Simulation summary

| Compound | Space group | Case | Functional | Result |
|---|---|---|---|---|
| C9H5N | P-1 | at 1.5 GPa | PET-OMat-S+D3(BJ) (machine-learned potential) | lowest Γ-point phonon frequency excluding acoustic modes (imaginary reported as negative) 58.84 cm⁻¹ |
| IrNiZn6 | Pmm2 | - | DFT (PBEsol) | lowest Γ-point phonon frequency excluding acoustic modes (imaginary reported as negative) 78.61 cm⁻¹ |
| tetragonal Co$_{3}$Ni$_{5}$ | I$\bar{4}$m2, #119 | - | MACE-MPA-0 (machine-learned potential) | lowest Γ-point phonon frequency excluding acoustic modes (imaginary reported as negative) 152.4 cm⁻¹ |
| C10H4Cl4N2O2 | C2/c | at 3 GPa | rVV10 | lowest Γ-point phonon frequency excluding acoustic modes (imaginary reported as negative) 29.14 cm⁻¹ |
| rhombohedral K$_{5}$AuBi$_{2}$ | R$\bar{3}$m, #166 | - | DFT (PBEsol) | lowest Γ-point phonon frequency excluding acoustic modes (imaginary reported as negative) 25.87 cm⁻¹ |
| Sr2CaCoS6 | P21/c | - | PET-OMat-S (machine-learned potential) | lowest Γ-point phonon frequency excluding acoustic modes (imaginary reported as negative) 44.87 cm⁻¹ |
| trigonal Sr$_{2}$MgTe$_{3}$ | P$\bar{3}$m1, #164 | - | DFT (PBEsol) | lowest Γ-point phonon frequency excluding acoustic modes (imaginary reported as negative) 61.58 cm⁻¹; average electronic part of the relative permittivity 7.053; zero-frequency electronic refractive index (directional average) 2.656; n$_{e}$ − n$_{o}$ 0.013 |
| AgCu2PTe4 | I-42m | - | MACE-MPA-0 (machine-learned potential) | lowest Γ-point phonon frequency excluding acoustic modes (imaginary reported as negative) 37.75 cm⁻¹ |